Simulation summary

Task: estimate the PET-OMat-S (machine-learned potential) result for PdNi$_{2}$AgSn$_{2}$ (Cmmm) (+0.8% isotropic strain within the (100) plane) (remark: without LO-TO splitting).
Answer: highest Γ-point phonon frequency 232 1/cm

Task: estimate the r²SCAN+D3(BJ)-ATM result for Y4In2O9 (Cm) (remark: doubtful).
Answer: hole effective mass (harmonic mean over directions) 2.156 m_0

Task: estimate the PET-OMAD-S (machine-learned potential) result for Cd5S2Te3 (I-4m2) (remark: without LO-TO splitting).
Answer: highest Γ-point phonon frequency 257 1/cm

Q: What does HSE06 give for CaLa$_{2}$Zn (P4/mmm)?
A: The mean density of states in a window of roughly ±0.2 eV centred on E$_{F}$ is 0.662 states/eV per atom, the mean Fermi speed is 3.173 10⁵ m/s, the modulus of rigidity (Hill average) is 19.77 GPa, the polycrystalline Young's modulus (Hill) is 47.99 GPa, the C$_{11}$ is 57.43 GPa and the C$_{12}$ is 20.62 GPa.